First-principles data

With LDA, we obtain for γ-indium(II) selenide a calculated band gap of 0.2 eV. In experiments on it, the band gap is 1.32 eV (rhombohedral, indirect).

Calculations on the In(Tl) defect in Ba2TlNbO6 in I4/m (1/4 substitution) with N12 (remark: doubtful: it includes the strain energy of another functional's geometry) yield a ΔE_sub of -2.6 eV.

With HSE06, we obtain for the (110) surface plane of Sc5PdNi4 in P4/mmm (8.9 Å thick) a calculated band gap of 0.0 eV.

With PBEsol, we obtain for PdRh2Se4 in Fd-3m a bulk modulus of 116 GPa.

With HSE06, we obtain for the Cd(In) defect in ordered PdIn0.75Al0.25 in R3 (1/12 substitution) (remark: doubtful) a ΔE_sub of 0.6 eV.

Calculations on LaZnGe in Cmcm with rev-vdW-DF2 yield an average DOS within approximately ±0.4 eV of the Fermi level of 0.604 states/eV per atom.

Calculations on the neutral V(Nb) defect in NbW in P4/nmm (32-site supercell) with r2SCAN yield a mean outward relaxation of the nearest neighbours around the defect of -0.029 Å and a maximum atomic displacement in the host lattice of 0.090 Å.

Calculations on the (010) surface of CaAuInGa in Cmc21 (10.5 Å film) with r2SCAN yield an average DOS within approximately ±0.2 eV of the Fermi level of 0.330 states/eV per atom.

With r2SCAN, we obtain for the (010) surface plane of Pd4AuIn in C2/m (3.9 Å thick) a surface energy σ of 1.5 J m⁻².

With LDA, we obtain for α-Ga4GeO8 a calculated width of the largest electronic gap close to EF of 2.202 eV and a calculated HOMO-LUMO energy gap ΔEHL of 2.202 eV.

With r2SCAN, we obtain for the (110) surface plane of WIr2Al in P4/mmm (10.0 Å thick) an E_vac − EF of 4.8 eV.

Calculations on the (010) surface plane of SrCa2Te3 in Immm (9.6 Å thick) with optB88-vdW yield a calculated band gap of 1.9 eV.

Calculations on vanadium incorporated on the Ti sublattice (site 3 of 3) in Ti3Ta2NbRu6 in Fmm2 (1/6 substitution) with mBEEF (remark: doubtful: it includes the strain energy of another functional's geometry) yield a ΔE_sub of 0.9 eV.

With r2SCAN, we obtain for the (10-10) surface of NiGaF6 in R-3 (7.1 Å film) an electron affinity of 8.9 eV.

With PBEsol, we obtain for silver replacing beryllium in BeZn3Te4 in P3m1 (1/4 substitution) a ΔE_sub of 0.9 eV.

Calculations on YbMn2Ge2 in I4/mmm with optB86b-vdW (remark: 4f moments left out) yield a net spin moment of 0.8 μB/atom.

Calculations on the (100) surface of Cr3NAs in I4/mcm (7.9 Å film) with r2SCAN+rVV10 (remark: doubtful: the cells may be in different spin or electronic states, so their differences needn't come from the stated change) yield an average DOS within approximately ±0.2 eV of the Fermi level of 0.387 states/eV per atom, a spin polarization ratio near the Fermi energy of 48.05 % and a largest atomic spin magnetic moment of 2.745 μB.

Calculations on WCr2 in Fd-3m with optB88-vdW yield an average DOS within approximately ±0.4 eV of the Fermi level of 1.284 states/eV per atom.

With r2SCAN, we obtain for La4PtZn3 in P4/mmm a cell parameter a of 3.744 Å and a c of 14.83 Å.

Calculations on a (11-20)-oriented film of PdSnSe2 (slab thickness of about 8 Å, indexed in the ordered cell, Sn atoms nearest the surface replaced with Pb) with PBEsol yield an E_vac − EF of 4.3 eV.

Calculations on a neutral Hf vacancy (6-fold site) in Hf4SiN3 in P63/mmc (48-atom cell) with r2SCAN yield a mean outward relaxation of the nearest neighbours around the defect of 0.092 Å and a maximum atomic displacement in the host lattice of 0.102 Å.

With v2-sregTM, we obtain for Hf2Pt9Sb in P4/mmm an average DOS within approximately ±0.4 eV of the Fermi level of 0.389 states/eV per atom.

Calculations on LiTlCl4 in C2/m with MACE-MPA-0+D3(BJ) (machine-learned potential) yield a bulk modulus of 15 GPa.

With r2SCAN+rVV10, we obtain for a freestanding sheet of MgGeF4 in P1 (1-layer) (remark: doubtful: it includes the strain energy of another functional's geometry) an E_form of -3.0 eV atom⁻¹.

Calculations on HfPdNiAl in P-3m1 with PBEsol yield a C33 of 262.0 GPa, a C44 of 59.30 GPa, a Poisson's ratio (Hill) of 0.334, a longitudinal acoustic velocity (polycrystalline average) of 5.010 km s⁻¹, a transverse wave speed cT in a polycrystalline solid of 2.503 km s⁻¹ and a θD^el of 336.6 K.

Calculations on the I(S) defect (site 4 of 4) in 8H-zinc(II) sulfide (12.5% I doping) with PBEsol (remark: doubtful: the moment doesn't fit the electron count, so bands are partly filled on this k-mesh) yield a total magnetic moment per cell of 0.625 μB and a largest atomic spin magnetic moment of 0.133 μB.

With PBEsol, we obtain for TiCoNi6 in P4/mmm a net spin moment of 0.4 μB/atom.

Calculations on Cs2Y2S3Te in P3m1 with HSE06 yield an electron band mass of 0.48 m_0.

With r2SCAN, we obtain for the (010) surface plane of CdSn5Se6 in C2/m (6.3 Å thick) a calculated band gap of 0.0 eV.

With LDA, we obtain for LiSrAs in Pnma (remark: doubtful: it includes the strain energy of another functional's geometry) an E_form of -1.1 eV atom⁻¹.

Calculations on AgIn3P2Te2 in P-4m2 with PBEsol yield a C33 of 73.82 GPa, a C44 of 24.93 GPa and a Poisson's ratio (Hill) of 0.337.

With r2SCAN, we obtain for the neutral V(Co) defect (6-fold site) in Zr4Co7Ge6 in Im-3m (34-site supercell) an average DOS within approximately ±0.4 eV of the Fermi level of 0.505 states/eV per atom.